Computed values

HSE06 predicts that Cs substituting for Ba (next to 4 Cl and 2 Si) in Ba4SiCl4 (C2/m) (1 in 12) has a calculated largest energy gap near the Fermi level of 0.534 eV and a calculated ε(lowest unoccupied) − ε(highest occupied) of 0.000 eV.

PBEsol predicts that Na substituting for Si in Mg2SiO4 (Cmc21) (1 in 6) (remark: doubtful: the cell isn't fully relaxed) has a calculated largest energy gap near the Fermi level of 3.978 eV and a calculated ε(lowest unoccupied) − ε(highest occupied) of 0.000 eV. In experiments on undoped Mg2SiO4 (forsterite, Pnma), the band gap is 8.7 eV (300 K, normal-incidence specular reflectance).